Q: What does r2SCAN+rVV10 give for acetylacetone (enol) adsorbed on InP(100)-(2×2), ending in P dimers with one H each (intact molecule, surface coverage 0.72 nm^-2)?
A: The shortest nonbonded distance from adsorbate O to surface In is 3.08 Å and the largest change in C-O bond length on adsorption is 0.012 Å.